DFT results

| Formula | Space group | Method | Volume [Å^3/atom] |
|---|---|---|---|
| ordered Hf0.5Ti0.5SeTe | Pm | rVV10 | 27.0 |